formula  space group  theory  result
Cd2OS  I-42d  DFT (PBEsol)  VRH shear modulus G 16.35 GPa; Hill-averaged Young's modulus 45.95 GPa; C11 91.56 GPa; C12 74.82 GPa; C13 75.30 GPa; C33 90.74 GPa
Sn2GeSe3  P3m1  hybrid DFT (HSE06)  calculated energy separation between the highest filled and lowest empty states 0.166 eV